formula, space group, system, theory, remark, result
Cd₅Hg₂SeTe₆, "Imm2, #44", (001) in-plane biaxial strain of +1%, r²SCAN, -, total energy per atom referenced to zero strain 0.834 meV atom⁻¹; mean in-plane stress σ_∥ (positive = tensile) 0.383 GPa
Sc₂GeSiO₇, "Cm, #8", "+1.6% biaxial strain in (001), no Poisson relaxation", r2SCAN+rVV10, -, total energy per atom referenced to zero strain 6.367 meV atom⁻¹; mean in-plane stress σ_∥ (positive = tensile) 5.241 GPa
Sn₂GeSi, "P-4m2, #115", (001) in-plane biaxial strain of +0.5%, MACE-MPA-0 (machine-learned potential), -, total energy per atom referenced to zero strain 0.312 meV atom⁻¹; mean in-plane stress σ_∥ (positive = tensile) 0.360 GPa
perovskite NaMgF₃, "Pnma, #62", "uniaxial [100] strain of +4.5%, laterally clamped", SevenNet-l3i5 (machine-learned potential), -, total energy per atom referenced to zero strain 8.699 meV atom⁻¹; uniaxial stress (tension positive) 5.111 GPa
Mg₂ZnO₃, "Immm, #71", (010) in-plane biaxial strain of -1.6%, rigid-ion Morse (force field), -, total energy per atom referenced to zero strain 5.386 meV atom⁻¹; mean in-plane stress σ_∥ (positive = tensile) -6.009 GPa
HfTiSi₂O₈, "Pm, #6", "-3% biaxial strain in (001), no Poisson relaxation", PET-MAD-S 1.6 (machine-learned potential), -, total energy per atom referenced to zero strain 32.72 meV atom⁻¹; mean in-plane stress σ_∥ (positive = tensile) -19.06 GPa
InTaS₂Se₂, "Pm, #6", (100) in-plane biaxial strain of -0.5%, PBE+D3(BJ), -, total energy per atom referenced to zero strain 0.391 meV atom⁻¹; mean in-plane stress σ_∥ (positive = tensile) -0.467 GPa
SnF₄, "I4/mmm, #139", (001) in-plane biaxial strain of -1.6%, PET-OMAD-S+D3(BJ) (machine-learned potential), -, total energy per atom referenced to zero strain 6.277 meV atom⁻¹; mean in-plane stress σ_∥ (positive = tensile) -5.014 GPa
Ge₃Si, "P-3m1, #164", (11-20) in-plane biaxial strain of +1%, GFN1-xTB (tight binding), -, total energy per atom referenced to zero strain 1.965 meV atom⁻¹; mean in-plane stress σ_∥ (positive = tensile) 1.312 GPa
AuIn₂Sn₂, "C2/c, #15", +2.4% uniaxial deformation along [001], PBE, doubtful, total energy per atom referenced to zero strain 1.557 meV atom⁻¹
Ga₃AlAs₄, "Pm, #6", (001) in-plane biaxial strain of +1%, PET-MAD-S 1.6 (machine-learned potential), -, total energy per atom referenced to zero strain 2.189 meV atom⁻¹; mean in-plane stress σ_∥ (positive = tensile) 1.513 GPa
Ge₃Si₃N₈, "R3, #146", (10-10) in-plane biaxial strain of -1.2%, MACE-MPA-0 (machine-learned potential), -, total energy per atom referenced to zero strain 4.175 meV atom⁻¹; mean in-plane stress σ_∥ (positive = tensile) -5.240 GPa
SnGeBi4Te8, -, "sheet, +2% uniaxial strain in its plane, at right angles to a shortest lattice vector, other dimensions held", LDA, -, "total energy per atom referenced to zero strain 2.437 meV atom⁻¹; in-plane uniaxial stress (+ tensile, − compressive) 1.695 N/m"
KSrCO₃F, "P-6m2, #187", (0001) in-plane biaxial strain of +1%, PBE, -, total energy per atom referenced to zero strain 0.772 meV atom⁻¹; mean in-plane stress σ_∥ (positive = tensile) 1.012 GPa
SrPbSn₂O₆, "Amm2, #38", +1.5% uniaxial deformation along [010], PBE, -, total energy per atom referenced to zero strain 1.525 meV atom⁻¹; uniaxial stress (tension positive) 2.509 GPa
rhombohedral CdSnO₃, -, "-1.5% biaxial strain in (0001), no Poisson relaxation", PBEsol, -, total energy per atom referenced to zero strain 8.054 meV atom⁻¹; mean in-plane stress σ_∥ (positive = tensile) -6.415 GPa
TlSe-type TlInTe2, I4/mcm, "+2% biaxial strain in the (110) plane, other dimensions held", CHGNet 0.3.0 (machine-learned potential), -, total energy per atom referenced to zero strain 1.733 meV atom⁻¹; mean in-plane stress σ_∥ (positive = tensile) 0.381 GPa
MoS₂, -, "freestanding sheet, uniaxial ε = +1.5% along the shortest lattice translation", PET-OMat-S (machine-learned potential), -, "total energy per atom referenced to zero strain 2.256 meV atom⁻¹; in-plane uniaxial stress (+ tensile, − compressive) 1.616 N/m"
GeSi₂N₄, "Pm, #6", "+3% biaxial strain in (001), no Poisson relaxation", MACE-MPA-0 (machine-learned potential), -, total energy per atom referenced to zero strain 28.94 meV atom⁻¹; mean in-plane stress σ_∥ (positive = tensile) 12.68 GPa
Ag3CuIn2Sn2, Pm, "+2.4% biaxial strain in the (100) plane, other dimensions held", PBE, doubtful, total energy per atom referenced to zero strain 8.221 meV atom⁻¹
KNaF₂, "R-3m, #166", strained +4.5% in shear between [11-20] and [0001], vdW-DF-cx, -, total energy per atom referenced to zero strain 2.744 meV atom⁻¹; shear stress component 1.232 GPa
RuCu2Al6, I4/mmm, "+3% biaxial strain in the (001) plane, other dimensions held", PET-OMAD-S (machine-learned potential), -, total energy per atom referenced to zero strain 18.44 meV atom⁻¹; mean in-plane stress σ_∥ (positive = tensile) 5.664 GPa
Ga2SeS, -, "sheet, -1% biaxial strain in its plane", RPBE, -, total energy per atom referenced to zero strain 1.080 meV atom⁻¹; mean in-plane stress (σ_xx + σ_yy)/2 (negative in compression) -0.843 N/m
demicheleite-(Br) (BiSBr), "Pnma, #62", -1.2% uniaxial deformation along [001], PET-OMAD-S+D3(BJ) (machine-learned potential), -, total energy per atom referenced to zero strain 0.382 meV atom⁻¹; uniaxial stress (tension positive) -0.413 GPa